DFT results

Task: estimate the PBEsol (partly with r2SCAN force constants) + T-matrix and Boltzmann transport result for Ga on C's site in 4H-SiC (space group P63mc) (4H polytype, hexagonal (h) C site, charge +2, 3 unpaired electrons, no free-carrier scattering, 1e20 defects/cm³, averaged over directions) (remark: the same calculation in r2SCAN missed its lab check on dopants that give free carriers; the defect's scattering is probably a little low; leaves out scattering by the defect's spin or reorientation; from a small supercell, whose images affect the defect strongly).
Answer: lattice thermal conductivity κ<sub>L</sub> at 200 K 239 W/(m·K), lattice thermal conductivity κ<sub>L</sub> at 400 K 117 W/(m·K) and lattice thermal conductivity κ<sub>L</sub> at 600 K 82.6 W/(m·K)

Q: What does PBEsol (partly with r2SCAN force constants) + T-matrix and Boltzmann transport give for the La<sub>C</sub> defect in cubic diamond (carbon) (net charge -1 per defect, number density 1 x 10^20/cm^3, scattering by free charge carriers excluded) (remark: the same calculation in r2SCAN missed its lab check on dopants that give free carriers; from a small supercell, whose images affect the defect strongly)?
A: The lattice thermal conductivity κ<sub>L</sub> at 200 K is 450 W/(m·K), the lattice thermal conductivity κ<sub>L</sub> at 400 K is 367 W/(m·K) and the lattice thermal conductivity κ<sub>L</sub> at 600 K is 338 W/(m·K).